DFT results

Compound	System	Method	Remark	Isotropic ¹⁷⁷Hf hyperfine coupling a [MHz]	Axial ¹⁷⁷Hf hyperfine coupling b (A∥ = a + 2b) [MHz]
baddeleyite-type HfO2	S-W pair (SO–WHf), charge +1, spin 1/2, on the O site with 4 Hf at a mean 2.20 Å, about C1 symmetry, nucleus: Hf with 7 O at 2.05 to 2.24 Å, 3.42 Å from the atom with the most spin	DD-PBE0 on HSE06 geometries	hardly checked against measurements for such a metal; the isotropic part lacks core polarization	24.0	0.94